- Ba4Hf3O12Po in P4/mbm, tetragonal: HSE06 total magnetic moment per atom 0.00 Bohr magnetons per atom
- AsCaMn2P in P21/m, monoclinic: r²SCAN+rVV10 total magnetic moment per atom 0.00 Bohr magnetons per atom
- F5Li2Mo in I4/m, tetragonal: r²SCAN+U total magnetic moment per atom 0.00 Bohr magnetons per atom
- Mg2P2Zn in P3m1, trigonal: HSE06 total magnetic moment per atom 0.00 Bohr magnetons per atom
- Al3AsSe3 in Cm, monoclinic: r²SCAN+rVV10 total magnetic moment per atom 0.00 Bohr magnetons per atom
- KNaTl2Cl6 in R3: r²SCAN+rVV10 total magnetic moment per atom 0.00 Bohr magnetons per atom
- CuH3K in I4/mmm, tetragonal: r2SCAN total magnetic moment per atom 0.00 Bohr magnetons per atom
- KNb6S8 in P-3, trigonal: r²SCAN+rVV10 total magnetic moment per atom 0.00 Bohr magnetons per atom
- ζ-C3Nb4: r²SCAN+rVV10 total magnetic moment per atom 0.00 Bohr magnetons per atom
- O3RhSm in Pnma, orthorhombic: r2SCAN (remark: 4f moments left out) total magnetic moment per atom 0.00 Bohr magnetons per atom
- Nb2PtSe6 in C2/m, monoclinic: r²SCAN+D4 total magnetic moment per atom 0.00 Bohr magnetons per atom
- BF2LiO3Sr2 in P-421m, tetragonal: r2SCAN total magnetic moment per atom 0.00 Bohr magnetons per atom
- K3HBr2 in P-3m1: r²SCAN+rVV10 total magnetic moment per atom 0.00 Bohr magnetons per atom
- Ga2O6Ti7 in C2/m, monoclinic: r²SCAN+rVV10 total magnetic moment per atom 0.00 Bohr magnetons per atom
- KSbH2 in C2: r²SCAN+rVV10 total magnetic moment per atom 0.00 Bohr magnetons per atom
- S3Ta in P21/m, monoclinic: r²SCAN+rVV10 total magnetic moment per atom 0.00 Bohr magnetons per atom